DFT results

crystal; symmetry; functional; absorption threshold for vertical transitions at α = 1 μm⁻¹ [eV]; computed onset–gap separation (E_onset − E_gap) [eV]; absorption threshold for vertical transitions at α = 10 μm⁻¹ [eV]; α_direct at λ = 589 nm [per μm]; ideal PCE at 0.5 μm absorber thickness (direct transitions only) [%]
Sr2Mn(PO4)(P2O7); No. 14; r2SCAN+U shifted to the HSE06 gap; 3.50; 0.52; 4.24; 0.00; 1.8